{"formula": "tetragonal P42/nmc ZrO2 with Y and W substituting 12.5% and 6.25% of the cations, respectively", "case": "zero external stress, random alloy modelled by one Zr26Y4W2O64 SQS", "xc": "HSE", "remark": "not checked against measurements; the tetragonal cell is distorted, and is tetragonal only on average", "calculated E_gap (counting any defect levels) [eV]": 4.6}
{"formula": "zircon-type hafnium silicate", "case": "B dopant on an O site", "xc": "DD-RSH-CAM", "remark": "a charge may not be stable", "E_ZPL (hole capture, initial charge +2) [eV]": 4.86, "relaxation energy for hole capture in charge state +2 [eV]": 2.16, "mean phonon energy ħω for hole capture at q = +2 [meV]": 83, "lower bound on the HR factor for hole capture at charge +2": 26.1, "classical energy barrier for hole capture by multiphonon emission at charge +2 [eV]": 0.85, "emission maximum assuming radiative hole capture by a center of charge +2 [eV]": 2.71}
{"formula": "p(2×1)-O/Mo(110) (0.5 ML, threefold hollow)", "case": "C atom (bonded to 3 H and C) of intact adsorbed RuCpEt(CO)2, adsorbed at an areal density of 0.89/nm²", "xc": "RPBE ΔSCF on r2SCAN+rVV10 geometries", "remark": "its lab check passed, but had no case like this", "Fermi-referenced C 1s XPS binding energy calibrated to a single measured peak [eV]": 284.36}
{"formula": "dissociation step *cyclo[CH(SiCl2)CHCHCHCH] → *C5H5 + *SiCl2 on TiSi2(021) (C49 phase, Si-terminated, axes a < c < b)", "xc": "rev-vdW-DF2", "remark": "this method missed its lab check", "forward activation barrier from the adsorbed reactant [eV]": 0.63}
{"formula": "amorphous InGaZnO4 (cooled at 270 K/ps)", "case": "In atom (bonded to 5 O; 3.92 Å from the defect) at interstitial H (charge -1; as a hydroxyl; nearest metals In at 2.5 Å, In at 2.5 Å, In at 2.8 Å, Zn at 2.8 Å and In at 3.0 Å)", "xc": "r²SCAN", "remark": "such values missed their lab check, which had only other elements; a learned potential made the glass; metals trap two of the electrons, and in HSE06 such forms are almost never as stable as charge +1", "indium-115 quadrupolar coupling C_Q [MHz]": 343, "η (EFG)": 0.47}
{"formula": "Si(100)-(2×1), with one F on each dimer atom", "case": "etch step (*Si)SiF3 → *SiF + SiF2(g) (SiF2 leaving; once the site has reacted with 2 F2), 1.18 nm² cell", "xc": "rev-vdW-DF2//r2SCAN+rVV10", "remark": "r2SCAN+rVV10 missed its lab check on barriers", "E_act [eV]": 1.95, "activation energy of the reverse reaction, measured from the adsorbed products [eV]": 0.17, "overall activation barrier including product desorption (maximum energy increase from any state to a subsequent one) [eV]": 1.99}
{"formula": "Si3N4(0001) (β phase, NH2: 6.0 nm⁻², NH: 6.0 nm⁻²)", "case": "Si atom (bonded to 3 Cl and Si, and to N of the surface) of intact adsorbed Si2Cl6, adsorbed at an areal density of 0.67/nm²", "xc": "r2SCAN+rVV10", "d_min(Si–Cl) [angstrom]": 2.08, "longest Si–Cl bond length [angstrom]": 2.28, "bond distance R(Si–Si) [angstrom]": 2.37, "length of the Si-N bond to the substrate [angstrom]": 1.83, "height relative to the topmost heavy atom of the surface before adsorption [angstrom]": 1.7}
{"formula": "amorphous InGaZnO_x (In/Ga/Zn molar ratio 1/1/2)", "case": "Ga atom (bonded to 6 O; 3.71 Å from the defect) at an O vacancy (charge 0; the missing O was bonded to 1 In, 1 Ga and 2 Zn; nearest metals Zn at 1.6 Å, Zn at 1.7 Å, In at 2.1 Å, Ga at 2.9 Å and Ga at 3.7 Å)", "xc": "r²SCAN", "remark": "not checked against measurements; a learned potential made the glass; includes a lasting rearrangement of the glass; with the core hole its sign may differ", "Ga 1s XPS binding energy shift (initial-state approximation) referenced to the mean of all Ga sites in the defect-free film [eV]": -0.54, "change in the atom's initial-state Ga 1s binding energy on introducing the defect [eV]": 0.21}
{"formula": "isolated neutral B–Se diatomic system", "case": "lowest-lying state found, measured from the free-atom dissociation limit", "xc": "scalar-relativistic r2SCAN", "remark": "not checked against measurements", "interatomic potential at 1.4 Å [eV]": -1.769, "interatomic potential at 1.5 Å [eV]": -3.836}
{"formula": "clean copper (111) surface", "case": "ordered monolayer of the phosphonic acid C2H7O3P (R-PO(OH)2 → RPO3H* + ½ H2, R = ethyl), packing density 3.64 molecules/nm², 1 per supercell", "xc": "rev-vdW-DF2", "remark": "not checked against measurements", "energy of reaction per attached molecule starting from the unfunctionalised substrate and the gas (negative if downhill) [eV]": -1.41, "areal reaction energy ΔE/A (uncoated surface and gas as reference, ΔE < 0 favorable) [eV/nm²]": -5.1, "work function of the surface without the monolayer [eV]": 5.07}
{"formula": "SiOCN (amorphous, 11 at% H, model formula Si40O40N18C10H14)", "case": "reaction Si-C + HF → Si-F + H-C of one molecule with one Si-C bond, at one 1.98 Å bond picked for a low transition state, with the attacked Si bonded to 2 O, 1 N and 1 C, and the leaving C to 2 H and 2 Si at angles of 97°, 109° and 140° to the bond", "xc": "r2SCAN+rVV10", "remark": "the glass is a bond-switching model", "ZPE(pre-reaction complex) − ZPE(free molecule) − ZPE(empty glass) [eV]": 0.08, "zero-point energy correction to the transition-state energy relative to the free gas and the empty glass [eV]": -0.04, "ZPE correction to the reaction energy (from the gas-phase molecule and pristine glass) [eV]": 0.13}
{"formula": "clean silver (111) surface", "case": "ordered monolayer of the phosphonic acid C8H19O3P (R-PO(OH)2 → RPO3H* + ½ H2, R = octyl), packing density 3.97 molecules/nm², 2 per supercell", "xc": "BEEF-vdW on rev-vdW-DF2 geometries", "remark": "not checked against measurements", "energy of reaction per attached molecule starting from the unfunctionalised substrate and the gas (negative if downhill) [eV]": -1.23, "work function of the surface without the monolayer [eV]": 4.67}
{"formula": "polar orthorhombic (Pca21) HfO2 with Mg on 3.12% of the cation sites and compensating vacancies on 1.56% of the O sites", "case": "(001) film at -1% biaxial strain, one quasi-random Hf31MgO63 cell, single domain, axis 1 the long one and 3 along the polarization as counted from fluorite", "xc": "LDA", "remark": "not checked against measurements", "elastic constant C11 [GPa]": 442, "elastic constant C22 [GPa]": 411, "elastic constant C33 [GPa]": 419, "elastic constant C23 [GPa]": 149, "elastic constant C13 [GPa]": 145, "elastic constant C12 [GPa]": 189}
{"formula": "m-hafnium oxide", "case": "O-site vacancy, O site with 3 Hf ligands, mean bond length 2.08 Å, net spin moment 1 μB when the charge is +1 and 0 μB when it is 0, metastable geometry at charge 0", "xc": "HSE", "configuration-coordinate difference ΔQ between the q = +1 and q = 0 equilibrium geometries [amu^½ Å]": 3.44, "largest atomic displacement between the +1 and 0 charge states [angstrom]": 0.18}
{"formula": "one Hf atom on free-standing pristine monolayer 1T-PtSe2", "xc": "RPBE on r2SCAN+rVV10 geometries", "remark": "the same calculation in r2SCAN+rVV10 missed its lab check; may not be converged", "transition-state energy relative to the isolated atom, for passage through the sheet [eV]": -5.41}
{"formula": "Sn adatom on free-standing 1H-MoSe2 monolayer with a MoSe_3 vacancy cut from the upper face, one Mo removed with three of its Se neighbours", "xc": "RPBE on r2SCAN+rVV10 geometries", "remark": "the same calculation in r2SCAN+rVV10 missed its lab check", "depth of the deepest binding site below the free-atom energy (positive if bound) [eV]": 2.40, "ΔE at the most stable site, relative to an adatom on the defect-free sheet [eV]": -1.82}
{"formula": "[WO4]²⁻(aq)", "case": "singlet tetrahedral complex", "xc": "B3LYP-D4/C-PCM with 12 explicit outer waters", "⟨r(W–O_oxo)⟩ [angstrom]": 1.794, "average number of solute–outer water hydrogen bonds with the solute as donor": 0.0, "average number of hydrogen bonds accepted from outer-sphere water molecules": 8.3}
{"formula": "reaction Cu(hfac)2* → Cu(CF3C(O)CC(CF3)O)(hfac)* + H* on Al-terminated θ-CuAl2(001) precovered with 3.8 CH3 per nm²", "case": "1.83 nm² cell, hfac: hexafluoroacetylacetonate", "xc": "RPBE//rev-vdW-DF2", "remark": "the surface itself rearranges; the search may have missed a lower arrangement of the layer", "transition-state energy relative to the gas-phase reactant [eV]": 1.26}
{"formula": "one Mg atom on free-standing monolayer h-BN with a six-atom hole (one ring) whose 6 rim atoms each carry one H", "case": "at its final position after adsorption", "xc": "r2SCAN+rVV10", "Bader effective charge of Mg, positive for electron loss [e]": 0.08, "site-projected moment of Mg (Hirshfeld scheme) [μ_B]": 0.00, "net magnetic moment (spin) [μ_B]": 0, "shortest Mg–H distance d_min [angstrom]": 3.53, "shortest Mg–N distance d_min [angstrom]": 4.08, "shortest Mg–B distance d_min [angstrom]": 4.12}
{"formula": "Ru* on Ru(0001) in the presence of 15.7 preadsorbed Si* per nm²", "case": "supercell area of 1.02 nm²", "xc": "RPBE//rev-vdW-DF2", "remark": "the same calculation in rev-vdW-DF2 missed its lab check on clean surfaces; the layer is metastable", "E_form relative to bulk Ru [eV]": 0.16, "weakening of adsorption relative to the clean surface (positive if weaker) [eV]": -1.07}
{"formula": "amorphous InGaZnO_x (In/Ga/Zn molar ratio 2/1/3)", "case": "Zn atom (bonded to 5 O at 1.92 to 2.50 Å), quenched structure 1, no defects", "xc": "r2SCAN with semicore states", "remark": "such values missed their lab check; a learned potential made the glass", "⁶⁷Zn NMR quadrupolar coupling parameter C_Q [MHz]": -22.4}
{"formula": "amorphous MoO3 with 4.1 OH/nm² (model of the native oxide on Mo)", "case": "reaction O-[C3H9Si]* + Hf(NMe2)4 → O-Hf(NMe2)3* + [C3H9Si]NMe2 (Hf(NMe2)4 = tetrakis(dimethylamido)hafnium) at a full inhibitor layer of (dimethylamino)trimethylsilane (bound by SiMe3(NMe2) + H* → SiC3H9* + C2H7N; 2.7 per nm²), 1.46 nm² periodic slab, gas held at 10 Pa", "xc": "transition-state theory on HSE06-D3(BJ)//r2SCAN+rVV10", "remark": "not checked against measurements; a structure isn't fully relaxed; from a constrained structure, not a true saddle; its electronic state is in doubt; one patch of a glass that a learned potential made; with estimated vibrations", "log10(r_net / s⁻¹) per site at 150 °C, competing reactions neglected": -24.5, "log10(r_net / s⁻¹) per site at 250 °C, competing reactions neglected": -20.5, "log10(r_net / s⁻¹) per site at 350 °C, competing reactions neglected": -17.8}
{"formula": "amorphous SiO2 of low density", "case": "one CH4 molecule, at one cell's bottleneck, in a ring of 9 Si and 9 O atoms, centred 2.62 Å from the nearest atom of the undisturbed glass, closest contact H to O 2.24 Å, at the transition state", "xc": "r2SCAN+rVV10", "remark": "the glass is a bond-switching model", "guest harm. vib. freq. (13th highest, glass fixed) [cm-1]": 170, "guest harm. vib. freq. (14th highest, glass fixed) [cm-1]": 130}
{"formula": "reaction MoF5* + SiH3* → MoF4* + SiH3F* on Si-terminated hexagonal MoSi2(10-11)", "xc": "harmonic transition-state theory on rev-vdW-DF2", "remark": "this method missed its lab check on barriers; the surface itself rearranges; the barrier may be too low, as DFT didn't follow the whole path", "log10(kf/s⁻¹) at 200 °C, per site at unit coverages": 2.2, "log10(kf/s⁻¹) at 300 °C, per site at unit coverages": 4.2, "log10(kf/s⁻¹) at 400 °C, per site at unit coverages": 5.6, "log₁₀(k_−1/s⁻¹), reverse step, per site with θ = 1 for each reacting adsorbate, T = 300 °C": 3.4}
{"formula": "reaction Hdmap* → dmap* + H* on Ni(111)", "case": "Hdmap: 1-dimethylamino-2-propanol, dmap: 1-dimethylamino-2-propoxide", "xc": "harmonic transition-state theory on RPBE//rev-vdW-DF2", "log₁₀(k_−1/s⁻¹), reverse step, per site with θ = 1 for each reacting adsorbate, T = 300 °C": 2.7, "base-10 logarithm of the reactive sticking coefficient at 300 °C": -15.8}
{"formula": "LaRu2Si2", "sg": "I4/mmm", "case": "r2SCAN structure", "xc": "HSE", "a-axis ρ₀λ figure of merit in the constant-mean-free-path approximation [×10⁻¹⁶ Ω m²]": 26.3, "ρλ along the c axis at constant λ [×10⁻¹⁶ Ω m²]": 10.6, "resistivity × mean free path (constant MFP, based on direction-averaged conductivity) [×10⁻¹⁶ Ω m²]": 17.6}
{"formula": "clean RuAl(110)", "case": "N atom (in C11H22HfN3; bonded to 2 C and Hf, and to Ru of the surface) of reacted HfCp(NMe2)3 (split into C11H22HfN3 (on Al and Ru) and H (on Ru)), adsorbed at an areal density of 1.00/nm²", "xc": "RPBE ΔSCF on r2SCAN+rVV10 geometries", "remark": "its lab check passed, but had no case like this; other products may be lower", "Fermi-referenced N 1s XPS binding energy calibrated to a single measured peak [eV]": 398.30}
{"formula": "amorphous InGaZnO_x (In/Ga/Zn molar ratio 5/1/6)", "case": "O atom (bonded to 4 In; 3.24 Å from the defect) at an O vacancy (charge 0; the missing O was bonded to 1 In, 1 Ga and 1 Zn; nearest metals Ga at 1.5 Å, Zn at 1.7 Å, In at 2.4 Å, Zn at 3.2 Å and In at 3.7 Å)", "xc": "LAK on r2SCAN geometries", "remark": "such values missed their lab check; a learned potential made the glass", "C_Q(¹⁷O) [MHz]": 3.32}
{"formula": "B1 magnesium oxide", "case": "P dopant on an O site, charge -1, atom: O with 6 Mg at 2.04 to 2.19 Å, 3.1 Å from the defect", "xc": "r2SCAN ΔSCF", "remark": "such values missed their lab check", "O 1s XPS chemical shift relative to the defect-free host [eV]": -0.71, "O 1s initial-state CLS vs. defect-free bulk [eV]": -0.61, "final-state term of the O 1s CLS (referenced to the defect-free bulk) [eV]": -0.10}
{"formula": "wurtzite gallium nitride", "case": "Li-Ca pair (Li_Ga–Ca_Ga), q = -2, point group Cs", "xc": "HSE06 at r2SCAN's lattice", "remark": "the defect has a further local mode, which wasn't calculated; further local modes may be missing", "⟨d(Li–N)⟩ over 4 N neighbors of the defect Li [angstrom]": 2.019}
{"formula": "amorphous Al2O3 with 7.2 OH/nm²", "case": "reaction O-H* + WCl5 → O-WCl4* + HCl at a full inhibitor layer of acetylacetone (enol) (bound by Hacac + OH* → C5H7O2* + H2O; 3.6 per nm²), surface cell area 1.11 nm²", "xc": "r2SCAN+rVV10", "remark": "a surface atom is drawn up, over an unknown barrier; an unconfirmed saddle; one patch of a glass that a learned potential made; the slab has a lower form", "dTS(H–Cl), reacting atoms [angstrom]": 1.43, "dTS(W–O), reacting atoms [angstrom]": 1.89, "dTS(O–H), reacting atoms [angstrom]": 1.41, "dTS(W–Cl), reacting atoms [angstrom]": 2.68}
{"formula": "an isolated pair of neutral Sb and Cs atoms", "case": "lowest electronic state found, relative to the separate atoms", "xc": "scalar-relativistic r2SCAN", "remark": "not checked against measurements", "interatomic potential at 2.4 Å [eV]": 1.559, "interatomic potential at 2.6 Å [eV]": 0.491, "interatomic potential at 2.8 Å [eV]": -0.436, "interatomic potential at 3 Å [eV]": -0.909}